Within DFT-r2SCAN, BiAg₅F₈ (I4̄) is found to have a nearest-neighbour Bi–F distance of 2.33 Å and a nearest-neighbour Ag–F distance of 2.38 Å.
Within DFT-r2SCAN, Ga₅Tb₃O₁₂ (Ia3̄d) is found to have a nearest-neighbour Ga–O distance of 1.85 Å and a nearest-neighbour Tb–O distance of 2.35 Å.
Within DFT-r2SCAN, Np₃Tl₄RbO₁₂ (Im3̄m) is found to have a nearest-neighbour Np–O distance of 1.83 Å, a nearest-neighbour Rb–O distance of 2.58 Å and a nearest-neighbour Tl–O distance of 3.12 Å.
GdTlS₂ (P6₃/mmc) was studied in r2SCAN+rVV10, where its nearest-neighbour Gd–S distance equals 2.77 Å and its nearest-neighbour Tl–S distance equals 3.22 Å.
CdC₁₀N₂H₈Br₂ (Cmmm) was studied in r2SCAN+rVV10, where its nearest-neighbour H–C distance equals 1.08 Å, its nearest-neighbour N–C distance equals 1.34 Å, its closest C–C contact distance equals 1.38 Å, its nearest-neighbour N–Cd distance equals 2.33 Å and its nearest-neighbour Cd–Br distance equals 2.79 Å.
Fr2YAgCl6 (Fm-3m) was studied in r2SCAN+rVV10, where its nearest-neighbour Y–Cl distance equals 2.62 Å, its nearest-neighbour Ag–Cl distance equals 2.71 Å and its nearest-neighbour Fr–Cl distance equals 3.77 Å.
Within DFT-r2SCAN, Ni2InGa (P4/mmm) is found to have a nearest-neighbour Ni–Ga distance of 2.48 Å and a nearest-neighbour Ni–In distance of 2.74 Å.
In₃La₉N₂ (P3̄m1) was studied in DFT-r2SCAN, where its nearest-neighbour La–N distance equals 2.46 Å and its nearest-neighbour La–In distance equals 3.63 Å.
In₃Tl₂I₅ (C2/m) was studied in r2SCAN+rVV10, where its nearest-neighbour In–I distance equals 3.44 Å and its nearest-neighbour Tl–I distance equals 3.47 Å.
Within r2SCAN+U, Fe₁₀O₁₁F₉ (Pm) is found to have a nearest-neighbour Fe–O distance of 1.86 Å and a nearest-neighbour Fe–F distance of 2.00 Å.
GaMoRu₂ (P4/mmm) was studied in DFT-r2SCAN, where its nearest-neighbour Ru–Ga distance equals 2.59 Å and its nearest-neighbour Ru–Mo distance equals 2.67 Å.
Within DFT-r2SCAN, ScPtAg2 (I4/mmm) is found to have a closest Ag–Ag contact distance of 2.76 Å and a nearest-neighbour Sc–Pt distance of 2.76 Å.
antiperovskite TlY₃C was studied in DFT-r2SCAN, where its nearest-neighbour Y–C distance equals 2.46 Å and its nearest-neighbour Y–Tl distance equals 3.47 Å.
GaAu₂AgSc₄ (R3̄m) was studied in DFT-r2SCAN, where its nearest-neighbour Sc–Au distance equals 2.91 Å, its nearest-neighbour Sc–Ga distance equals 2.91 Å and its nearest-neighbour Sc–Ag distance equals 2.94 Å.
Within DFT-r2SCAN, Ra₂Cu₂CmNbO₈ (P4/mmm) is found to have a nearest-neighbour Nb–O distance of 1.97 Å, a nearest-neighbour Cu–O distance of 1.99 Å, a shortest Cm–O bond length of 2.49 Å and a nearest-neighbour Ra–O distance of 2.85 Å.
Within r2SCAN+rVV10, SnAlS₂ (C2/c) is found to have a nearest-neighbour Al–S distance of 2.22 Å and a nearest-neighbour Sn–S distance of 2.62 Å.
Zn₅Ni₄ (I4/mmm) was studied in DFT-r2SCAN, where its closest Ni–Ni contact distance equals 2.49 Å and its nearest-neighbour Ni–Zn distance equals 2.50 Å.
Within r2SCAN+rVV10, BeCs₂GeTe₄ (Fddd) is found to have a nearest-neighbour Be–Te distance of 2.49 Å, a nearest-neighbour Ge–Te distance of 2.57 Å and a nearest-neighbour Cs–Te distance of 3.92 Å.
Within DFT-r2SCAN, FrLiCO3 (P21/c) is found to have a nearest-neighbour C–O distance of 1.28 Å, a nearest-neighbour Li–O distance of 1.97 Å and a nearest-neighbour Fr–O distance of 3.12 Å.
AuSO₄ (C2/c) was studied in DFT-r2SCAN, where its nearest-neighbour S–O distance equals 1.48 Å and its nearest-neighbour Au–O distance equals 2.13 Å.
Within r2SCAN+rVV10, C₁₄H₂₆N₂O₈ (C2) is found to have a nearest-neighbour H–N distance of 1.04 Å, a nearest-neighbour H–O distance of 1.05 Å, a nearest-neighbour C–H distance of 1.09 Å and a nearest-neighbour C–O distance of 1.23 Å.
Tl₁₂K₂O₇ (P3̄) was studied in r2SCAN+rVV10, where its nearest-neighbour Tl–O distance equals 2.44 Å and its nearest-neighbour K–O distance equals 2.69 Å.
GdHI (R3̄m) was studied in r2SCAN+rVV10, where its nearest-neighbour Gd–H distance equals 2.24 Å and its nearest-neighbour Gd–I distance equals 3.11 Å.
Ti₆CoN₄ (Cmcm) was studied in DFT-r2SCAN, where its nearest-neighbour Ti–N distance equals 2.04 Å and its nearest-neighbour Co–Ti distance equals 2.38 Å.
UTl₅S₅ (C2/m) was studied in r2SCAN+rVV10, where its nearest-neighbour U–S distance equals 2.54 Å and its nearest-neighbour Tl–S distance equals 2.92 Å.
Bi₂Rh₃S₂ (R3̄m) was studied in DFT-r2SCAN, where its nearest-neighbour Rh–S distance equals 2.32 Å, its nearest-neighbour Rh–Bi distance equals 2.81 Å and its nearest-neighbour Bi–S distance equals 2.91 Å.
Zn₄Cu₈Y (I4/mmm) was studied in DFT-r2SCAN, where its closest Zn–Zn contact distance equals 2.42 Å, its closest Cu–Cu contact distance equals 2.44 Å, its nearest-neighbour Cu–Zn distance equals 2.46 Å and its nearest-neighbour Y–Cu distance equals 3.05 Å.
Within DFT-r2SCAN, GdKFr₂F₆ (P1̄) is found to have a nearest-neighbour Gd–F distance of 2.22 Å, a nearest-neighbour K–F distance of 2.58 Å and a nearest-neighbour Fr–F distance of 3.26 Å.
Within DFT-r2SCAN, IrNiFeV (Pmmm) is found to have a nearest-neighbour Fe–Ni distance of 2.58 Å and a nearest-neighbour V–Ir distance of 2.58 Å.
Within DFT-r2SCAN, Ga₃Ir₄Cr (P4/mmm) is found to have a nearest-neighbour Ir–Ga distance of 2.61 Å and a nearest-neighbour Cr–Ir distance of 2.63 Å.
Within DFT-r2SCAN, NaBrF₄ (I4/mcm) is found to have a nearest-neighbour Br–F distance of 1.92 Å and a nearest-neighbour Na–F distance of 2.46 Å.
BiY₃S₂ (P3̄m1) was studied in DFT-r2SCAN, where its nearest-neighbour Y–S distance equals 2.80 Å and its nearest-neighbour Y–Bi distance equals 3.09 Å.